DFT results

Formula  Space group  Case  Method  Remark  Result
ordered Ge0.25Si0.75  R3m  +0.8% isotropic strain within the (0001) plane  r²SCAN  -  cell volume per atom 21.0 Å³/atom
Mg2PtPd  I4/mmm  -  PET-MAD-S 1.6 (machine-learned potential)  doubtful: it relaxed to a cell whose proportions differ from the given one's by over 8%  isotropic shear modulus μ (Hill approximation) 26.49 GPa; Young's modulus E in the Hill approximation 73.07 GPa; c11 169.4 GPa; c12 34.14 GPa; c13 97.72 GPa; c33 107.8 GPa